Calculated properties

HSEsol gives Sc8Te7Se5 (P1) (remark: doubtful: it includes the strain energy of another functional's geometry) a ΔH_mix relative to Sc₂Te₃ (Fddd) and Sc₂Se₃ (Fddd) of 22.92 meV atom⁻¹.